Ba3MgPa2O9 [P-3m1] | DFT-r2SCAN | crystallographic density D$_x$: 7.20 g/cm³ | signed distance to the hull of all other phases (positive above): 11 meV per atom | cohesive energy (E$_{coh}$): 6.56 eV atom⁻¹
Fe2 Ni1 O6 Ti1 [R$\bar{3}$] | r2SCAN+rVV10 | formation energy: -2.13 eV atom⁻¹
Ba1 Pb1 Te4 Tl2 [I$\bar{4}$2m] | r2SCAN+rVV10 | crystallographic density D$_x$: 7.60 g/cm³ | cohesive energy (E$_{coh}$): 3.21 eV atom⁻¹ | electronic DOS g(E$_F$): 0.42 per eV per atom
Bi1 O6 Sc1 Sr2 [P2$_1$/c] | r2SCANh | calculated band-gap energy: 3.63 eV
Be2 F7 Ga1 [P2$_1$] | DFT-PBE | net spin moment: 0.00 μB per atom
Ba4Fe2Te5I4 [I4/m] | r2SCAN+rVV10 | formation energy: -1.37 eV atom⁻¹
Li2 Ni1 S2 [P$\bar{3}$m1] | r2SCAN+rVV10 | net spin moment: 0.00 μB per atom
Mo2N [Pnnm] | DFT-PBE | formation energy: -0.27 eV atom⁻¹ [experimental value: Mo2N (phase not stated): formation enthalpy = -19.5 kcal/mol (298.15 K, combustion calorimetry)]
Rb2Au2Hg [Ibam] | DFT-PBE | net spin moment: 0.00 μB per atom
KAu2GeTe4 [I-42m] | DFT-r2SCAN | crystallographic density D$_x$: 6.75 g/cm³ | signed distance to the hull of all other phases (positive above): 87 meV per atom | cohesive energy (E$_{coh}$): 2.85 eV atom⁻¹ | electronic DOS g(E$_F$): 0.39 per eV per atom
Ba1 O21 Pb6 Ti7 [P4mm] | r2SCAN+rVV10 | formation energy: -2.72 eV atom⁻¹
Ba(OH)$_2$·H$_2$O [Pm] | PBEsol, at 300 K with vibrations | vibrationally corrected PBEsol equilibrium volume at 300 K: 10.44 Å³ per atom